Simulation summary

| compound | symmetry | system | theory | remark | result |
|---|---|---|---|---|---|
| bare α-Al2O3(0001) | - | ordered monolayer of the carboxylic acid C8H8O2 (R-COOH → RCOO* + H*, R = benzyl, H* on a surface anion) | optB88-vdW on rev-vdW-DF2 geometries | not checked against measurements; a small difference, which magnifies errors | differential reaction energy per molecule from 2.56 to 3.41 molecules/nm² (negative = favorable) -2.5 eV |
| TiN | Fm-3m | cleavage through a sheet of interstitial B in the (100) plane, 2.79 B per nm² or 1 per 4 primitive cells of the plane, neutral cell, cut between atomic planes 2.12 Å apart, with Ti and N outermost on both sides | DFT-r2SCAN | not checked against measurements | change in relaxed work of separation per B atom (bulk-to-surface segregation energy, negative if embrittling) -3.52 eV; change in relaxed work of separation ΔW_sep/W_sep,0 relative to the pure crystal -53.2 %; relaxed work of separation W_sep (both surfaces combined) 1.382 J/m2 |
| bare AlN(10-10) surface | - | ordered monolayer of the carboxylic acid C13H26O2 (R-COOH → RCOO* + H*, R = dodecyl, H* on a surface anion), coverage 3.24 molecules nm⁻², 1 per surface cell | r²SCAN+rVV10 on rev-vdW-DF2 geometries | this kind of calculation missed its lab check; such changes were mostly too negative | coating-induced work function change Δφ from the vacuum level shift under flat-band conditions -1.51 eV |
| c-boron nitride | - | magnesium at an interstitial site, charge-neutral | r²SCAN + T-matrix and Boltzmann transport | this method missed its lab check; rough, as it's largely extrapolated to long waves | lattice thermal conductivity at 300 K for a defect concentration of 1 × 10²¹ cm⁻³ 81.5 W m⁻¹ K⁻¹ |
| GaP (F-43m) with Mg on 1.56% of the Ga sites (3.9×10²⁰ cm⁻³) | - | periodic array of neutral dopants, at the undoped r2SCAN lattice, no spin-orbit coupling | DFT-r2SCAN | the same calculation in HSE06 missed its lab check | calculated bandgap shift of the undoped host with the same number of holes and a uniform compensating background 0.012 eV; Drude effective mass of the pure host with as many valence-band holes on a homogeneous negative background 0.441 mₑ; unscreened plasmon energy of the undoped host at matched hole density in a homogeneous neutralizing background 1.10 eV |
| amorphous In-Ga-O with In:Ga = 1:2 | - | O atom (neighbours Ga at 1.91 Å (which has 5 O), Ga at 2.00 Å (5 O), In at 2.10 Å (5 O)), no defects, quench #3, broadening = 1 eV, energy calibrated to expt. ZnO peak | r²SCAN with half a core hole | not checked against measurements; a learned potential made the glass | peak absorption cross section at the oxygen K edge (1st peak out of 5) 0.80 Mb; peak absorption cross section at the oxygen K edge (2nd peak out of 5) 0.94 Mb; O K-edge NEXAFS cross section at the 3rd of 5 maxima 0.94 Mb; peak absorption cross section σ_peak at the oxygen K edge (4th peak out of 5) 0.87 Mb; peak absorption cross section σ_peak at the oxygen K edge (5th peak out of 5) 0.59 Mb |
| CH3OH* → CH3O* + H* on Ru(0001) already carrying 5.9 × 10¹⁴ CO/cm² | - | supercell area of 1.02 nm² | harmonic transition-state theory on optB88-vdW//rev-vdW-DF2 | the same calculation in rev-vdW-DF2 missed its lab check on clean surfaces' barriers | lg(k_fwd/s⁻¹) at 200 °C 4.3; lg(k_fwd/s⁻¹) at 300 °C 5.8; lg(k_fwd/s⁻¹) at 400 °C 6.9; log₁₀(k_−1/s⁻¹), reverse step, per site with θ = 1 for each reacting adsorbate, T = 300 °C 1.3 |
| SiC (carborundum) | P6_3mc, no. 186 | interstitial Li atom at the Si-type core of the Frank partial of vacancy character, polytype 4H, Burgers vector b = 1/4[0001], line sense ⟨11-20⟩, fault lying in (0001), best core structure located, defects 12.3 Å apart along the core | HSE06 on r²SCAN geometries | the same calculation in r2SCAN missed its lab check in Si; the clean core has a lower form, which was corrected for | defect–dislocation interaction energy, attraction counted as positive, Fermi energy 0.59 eV above the valence band edge 1.38 eV; defect–dislocation interaction energy, attraction counted as positive, Fermi energy 2.27 eV above the valence band edge 1.42 eV |
| single Sn adatom on unpassivated W-terminated WC(0001) | - | adsorbed without reacting with the surface | RPBE | the same calculation in r2SCAN+rVV10 missed its lab check | energy gain on adsorption of an isolated atom, E(slab) + E(free atom) − E(adatom/slab) 3.42 eV |
| α-quartz germanium(IV) oxide | P3_121, no. 152 | palladium at an interstitial site | DD-RSH-CAM | a lower state may be missing; the carriers may be the host's own; a charge may not be stable; a further charge may be stable; this method missed its lab check | highest stable charge q 4 e |
| pristine (010) facet of β-phase Ga2O3 | - | Mo atom (bonded to 6 F, and to O of the surface) of intact adsorbed MoF6, θ = 0.73 nm⁻² | HSE06 ΔSCF on r²SCAN+rVV10 geometries | its lab check passed, but had no case like this; the surface is metastable, as it has a lower form; partly dissociated, with a bond stretched by over 18%; its calibration, in a metal, may not carry over; at best metastable, as a reacted form is lower; a bond of the surface opens; less sure, as electrons probably drifted into a level that the hole pulls down; functionals disagree widely; less sure for a transition metal in a compound | Mo 3d5/2 core ionization energy (relative to the vacuum level of the surface with no adsorbate, calibrated using one experimental peak) 240.90 eV |
| Ir(cyclo[C(CH2)CHCHCHCH])(chd)* → Ir(chd)* + cyclo[C(CH2)CHCHCHCH]* on Ir(100) | - | chd: 1,3-cyclohexadiene | harmonic transition-state theory on r²SCAN+rVV10//rev-vdW-DF2 | the same calculation in rev-vdW-DF2 missed its lab check on barriers; an adsorbate's ring lies on the surface, and has nearly left its metal; the barrier may be far too high, as the path may not begin at the reactant's lowest pose | lg(k_fwd/s⁻¹) at 200 °C -0.5; lg(k_fwd/s⁻¹) at 300 °C 1.7; lg(k_fwd/s⁻¹) at 400 °C 3.3 |